Simulation summary

r2SCAN+U predicts that rhombohedral LiZnInWO$_{6}$ (space group R3) (non-spin-polarized) has an E$_{form}$ of -2.06 eV/atom. optB86b-vdW gives tetragonal CuTeBr (space group P4$_{1}$22) an E$_{form}$ of -0.20 eV/atom. r2SCAN predicts that orthorhombic YScTe$_{2}$ (space group Pmma) has an E$_{form}$ of -1.42 eV/atom. r2SCAN predicts that triclinic In$_{4}$Ge(PF$_{6}$)$_{4}$BrF (space group P1) has an E$_{form}$ of -2.50 eV/atom.